First-principles data

Task: estimate the HSE06+D3(BJ) result for monoclinic GaIBr (space group C2/m) (remark: doubtful: the cell and its end members may not have kept one structure).
Answer: excess enthalpy over a mechanical mixture of C2/m GaI₂ and C2/m GaBr₂ 8.553 meV per atom